Calculated properties

Within GW (G0W0@PBE), ordered InSe$_{0.25}$S$_{0.75}$ [Pm] is found to have a calculated band gap of 1.35 eV.

Within GLLB-SC, ordered Ga$_{0.5}$Al$_{0.5}$N [Pmn2$_{1}$] is found to have a m$_{e}$* of 0.27 m0.

Within DFT-LDA, In$_{2}$GaAs$_{3}$ [I-4m2] is found to have a mean atomic volume of 25.5 Å³/atom.

Ba$_{2}$RuTaO$_{6}$ [Fm-3m] was studied in r2SCAN meta-GGA (remark: doubtful: it includes the strain energy of another functional's geometry), where its formation energy equals -2.75 eV atom⁻¹.